{"formula": "fluorinated m-ZrO2(-111) with 18.0 F/nm²", "case": "top Zr atom (originally bonded to 6 F; already out on the surface, 6.4 Å from its lattice site) carrying 2 NH3, in a rebuilt form of the surface, 1.33 nm² cell", "xc": "r2SCAN+rVV10", "remark": "the surface has many rebuilt forms, and lower ones may exist; the surface is metastable, as it has a lower form", "net Bader charge on the Zr atom [e]": 2.79, "overall QTAIM (Bader) charge of the ligands [e]": 0.27, "outward displacement Δz of the zirconium atom [Å]": -0.30, "minimum Zr-surface bond length [Å]": 2.17, "number of surface atoms still bonded to the Zr atom": 3}